HgZn2S3 in Cmc21, (010) surface, 10.2 Å film by r2SCAN+D4 -> specific surface energy 0.6 J/m²
Zn₅S₂SeTe₂(010) slab in Cm, 6.0 Å slab by DFT-r2SCAN -> specific surface energy 0.4 J/m²